First-principles data

Crystal & System & Method & Remark & Result \\
\hline
Mo(CO)2 adsorbed on the Mo(111) surface & - & RPBE//rev-vdW-DF2 & the same calculation in rev-vdW-DF2 missed its lab check & reaction energy to form it from solid molybdenum and gaseous CH$_{4}$, H$_{2}$O and H$_{2}$ 2.94 eV \\
hydrogen substituting for oxygen (H_O) in a-InGaZnO$_{4}$ at a low density of 5.24 g/cm³ & site mean, E$_{F}$ set to the CBM, μ values = ½E(O$_{2}$) and ½E(H$_{2}$) & DD-PBE0 & a learned potential made the glass; not checked against measurements; some of its traps are shallow in r2SCAN, and may ionise in a larger cell & defect formation energy E^f[X^q] for q = -1 3.81 eV \\
N adsorbed on the Al-terminated γ-TiAl(110) surface & - & r²SCAN+rVV10//rev-vdW-DF2 & the same calculation in rev-vdW-DF2 missed its lab check; the slab's lower magnetic state isn't used & ΔE$_{form}$ (ref. NH$_{3}$(g) and H$_{2}$(g)) -1.25 eV \\
CH$_{3}$CH$_{2}$CHC_ads on ruthenium (0001) & - & r²SCAN+rVV10//rev-vdW-DF2 & the same calculation in rev-vdW-DF2 missed its lab check & ΔE$_{form}$ (ref. CH$_{4}$(g) and H$_{2}$(g)) 2.49 eV \\
atomic O adsorbed on Al/Ni-terminated NiAl(110) precovered with 8.5 CO per nm² & supercell area of 0.94 nm² & rev-vdW-DF2 & this method missed its lab check on clean surfaces; the surface itself rearranges & ΔE$_{form}$ (ref. H$_{2}$O(g) and H$_{2}$(g)) -0.92 eV; change in adsorption energy relative to the clean surface (positive = weaker binding) -0.13 eV \\
oxygen interstitial defect in amorphous In-Ga-Zn oxide of metal composition In:Ga:Zn = 2:3:1 & site with a peroxide local minimum at q = 0, O–cation distances 2.10 Å (In) and 2.13 Å (In) at one end, 1.91 Å (Ga) and 2.33 Å (In) at the other, E$_{F}$ = E$_{VBM}$ + E$_{g}$, w.r.t. ½O$_{2}$ & HSE & a learned potential made the glass; not checked against measurements, and a related check on crystals missed; a single hole may be bound too weakly; one site in one model; a lower form of another sort isn't counted & defect formation energy E^f[X^q] for q = -1 0.51 eV \\
IrO adsorbed on Ir(111) & - & rev-vdW-DF2 & this method missed its lab check & reaction energy of formation from solid iridium, gaseous H$_{2}$O and gaseous H$_{2}$ 1.27 eV \\
an O vacancy in amorphous In-Zn oxide (In:Zn = 1:2) & mean over 9 sites with 2 In + 2 Zn around the O site, Fermi level at the conduction band minimum, against ½O2 & HSE & a learned potential made the glass; not checked against measurements; some of its traps are shallow in r2SCAN, and may ionise in a larger cell & defect formation energy E^f[X^q] for q = 0 3.20 eV \\
N on O's site in amorphous In-Zn oxide (In:Zn = 1:1) & at an O site originally bonded to Zn at 1.87 Å, Zn at 1.95 Å, In at 2.03 Å, Fermi level at the conduction band minimum, against ½N2 and ½O2 & r²SCAN & a learned potential made the glass; not checked against measurements, and a related check on crystals missed; a single hole may be bound too weakly; one site in one model & defect formation energy E^f[X^q] for q = 0 4.29 eV \\
N vacancy near the interface of Si$_{3}$N$_{4}$ deposited on the polar faces of GaN & 3.7 Å into amorphous Si$_{3}$N$_{4}$ from interface 1 (Ga face, (0001), of GaN), site bonded to 3 Si, E$_{F}$ at the GaN VBM, relative to N$_{2}$ molecules & r²SCAN & one site in one model; the defect moves or rebonds away from this site; includes a wider rearrangement of the stack; not checked against measurements & E^f (q = -1) 2.75 eV \\
Co(EtCp) adsorbed on Si-terminated CoSi2(111) & - & RPBE//rev-vdW-DF2 & the same calculation in rev-vdW-DF2 missed its lab check & reaction energy of formation from solid cobalt, gaseous CH$_{4}$ and gaseous H$_{2}$ 6.92 eV \\
Ta(NH2)Cl2 adsorbed on N-terminated ε-TaN(10-11) & - & r²SCAN+rVV10//rev-vdW-DF2 & the same calculation in rev-vdW-DF2 missed its lab check & reaction energy to form it from solid tantalum and gaseous HCl, NH$_{3}$ and H$_{2}$ -5.64 eV \\
N occupying the oxygen site in amorphous 3:1:1 In-Ga-Zn oxide & threefold O site in the pristine host with Ga at 1.83 Å and In at 2.07 and 2.20 Å, E$_{F}$ = E$_{C}$, ½N$_{2}$ and ½O$_{2}$ as references & HISS & a learned potential made the glass; not checked against measurements, and a related check on crystals missed; a single hole may be bound too weakly; one site in one model & defect formation energy E^f[X^q] for q = 0 4.49 eV \\
SiF$_{2}$CH$_{3}$ adsorbed on the Si-terminated Mo$_{3}$Si(110) surface & - & optB88-vdW//rev-vdW-DF2 & the same calculation in rev-vdW-DF2 missed its lab check & ΔE$_{f}$ [CH$_{4}$(g)/SiH$_{4}$(g)/HF(g)/H$_{2}$(g) reference] -3.18 eV \\
CuCp adsorbed on Cu(111) & - & optB88-vdW//rev-vdW-DF2 & the same calculation in rev-vdW-DF2 missed its lab check & reaction energy of formation from solid copper, gaseous CH$_{4}$ and gaseous H$_{2}$ 5.76 eV \\
SiHCl$_{2}$ adsorbed on Si-terminated C54 TiSi$_{2}$(111) with 8.8 × 10¹⁴ atoms/cm² of predeposited Si & supercell area of 1.36 nm² & rev-vdW-DF2 & this method missed its lab check on clean surfaces & formation energy referenced to gas-phase HCl, SiH$_{4}$ and H$_{2}$ -2.29 eV; change in adsorption energy relative to the clean surface (positive = weaker binding) 0.01 eV \\